Be2Sn2P3As (C2); r²SCAN+SOC; hole mass (harmonic mean over directions): 0.221 m_e
Bi4Ti3O12 (I4/mmm), at 2.5 GPa; r²SCAN0; extinction coefficient at 589 nm: 0.000
Y4Co2Sn5 (C2/m), +0.5% biaxial strain in the (010) plane; r²SCAN; density of states within about 0.4 eV of the Fermi level: 0.607 states/eV per atom; energy relative to the unstrained cell: 0.540 meV/atom; mean in-plane stress, positive in tension: 0.721 GPa
MgRhF6 (P-3); mBEEF (remark: doubtful: it includes the strain energy of another functional's geometry); energy relative to the R-3 order: 177.1 meV/atom
Cs2NaMnH6 (P-3m1), -3% biaxial strain in the (0001) plane; B1WC; largest spin moment on one atom: 2.111 μB
MnCr4Al (F-43m); LDA; magnetic moment: 0.22 μB/atom
CoNi5 (C2/m), +1% biaxial strain in the (001) plane; MEAM (force field); energy relative to the unstrained cell: 2.658 meV/atom; mean in-plane stress, positive in tension: 3.770 GPa
C2H6Cl5SeTa (Cmc2_1), +2% biaxial strain in the (001) plane, other dimensions held; HSE06+D3; theoretical band gap: 3.35 eV
Cs2NaFeI6 (P-3m1); HSE06; largest spin moment on one atom: 3.907 μB
HfTiZr4Si4 (P4/m), +1% biaxial strain in the (001) plane; r²SCAN; volume: 18.3 Å³/atom
C52H46O4 (P-1), at 3 GPa; r²SCAN+D3(BJ); lowest optical phonon at the zone centre (negative if imaginary): 49.78 cm⁻¹
Sn5S2Se2Te (R3m); GGA-PBEsol (remark: doubtful: this method may have relaxed the cell to another structure than the given one); volume: 26.1 Å³/atom
SrPbZn2O2S2 (P3m1); HSE06; theoretical band gap: 3.28 eV
EuAg2Si2 (I4/mmm), +1.6% biaxial strain in the (110) plane; MS-PBEl; magnetic moment: 1.35 μB/atom
C2H6S2 (P2_12_12_1); r²SCAN+D3(BJ); theoretical band gap: 4.38 eV
MgRuCuZn (Pmmm), +3.6% biaxial strain in the (001) plane, other dimensions held; WC; density of states within about 0.2 eV of the Fermi level: 0.482 states/eV per atom; mean Fermi velocity: 3.940 10⁵ m/s; energy relative to the unstrained cell: 32.70 meV/atom; mean in-plane stress, positive in tension: 9.540 GPa
crystalline borazine (BNH2); HSE06+D3(BJ); theoretical band gap: 6.38 eV
Si7C (Pm), at 2.5 GPa; GFN1-xTB (tight binding); density of states within about 0.2 eV of the Fermi level: 0.060 states/eV per atom
Sc2Se3 (Fddd), -1.5% uniaxial strain along [001]; MACE-MPA-0 (machine-learned potential); volume: 24.3 Å³/atom
Cu3AgGa2Al2Te8 (C2), +1.6% biaxial strain in the (001) plane; HSE06; theoretical smallest direct gap: 0.862 eV; energy relative to the unstrained cell: 6.097 meV/atom; mean in-plane stress, positive in tension: 1.920 GPa
NaScPb2O6 (R3); r²SCAN; electron effective mass: 0.41 m_e
TaWMo2Co12 (P-6m2), +1% biaxial strain in the (0001) plane; EAM (force field); volume: 12.3 Å³/atom
Ni5Sn (R32), spins ferromagnetic; r²SCAN; magnetic moment: 0.27 μB/atom
SnO2 (P6222); HSE06; theoretical band gap: 3.79 eV [expt.: SnO2 (rutile, P42/mnm): band gap 3.6 eV (direct, low temperature)]